Simulation summary

| Compound | Symmetry | Theory | Net moment [μB/atom] |
|---|---|---|---|
| Co3Ge2Si | P1, triclinic | DFT (r2SCAN) | 0.00 |
| CsCeVS4 | P21/m, monoclinic | r²SCAN+rVV10 | 0.29 |
| Ni7Rh2Pd | P-1 | DFT (r2SCAN) | 0.76 |
| Ir2NiGa | P4/mmm, tetragonal | DFT (r2SCAN) | 0.00 |
| FeGaF6 | R-3, rhombohedral | r²SCAN+U | 0.00 |
| Rb3VBr7 | Cm, monoclinic | r²SCAN+U+rVV10 | 0.09 |
| Y2Sc3Ir2 | C2/m, monoclinic | DFT (r2SCAN) | 0.00 |
| Sc6Fe2Ir | Immm, orthorhombic | DFT (r2SCAN) | 0.00 |
| Cs2CaPu3O12 | P-1, triclinic | DFT (r2SCAN) | 0.11 |
| cubic perovskite RbVF3 | - | r²SCAN+U | 0.00 |
| Sc5Al2As | I4/mcm, tetragonal | DFT (r2SCAN) | 0.00 |
| Li4FeSbO6 | C2, monoclinic | r²SCAN+U | 0.00 |
| K2LiCrSe4 | Fddd, orthorhombic | r²SCAN+rVV10 | 0.12 |
| BaSr2CoF8 | P2/m, monoclinic | r²SCAN+U | 0.00 |
| Cs2KMn2Cl7 | I4/mmm, tetragonal | r²SCAN+U+rVV10 | 0.00 |
| Rb5PtAs2 | P63/mmc, hexagonal | r²SCAN+rVV10 | 0.00 |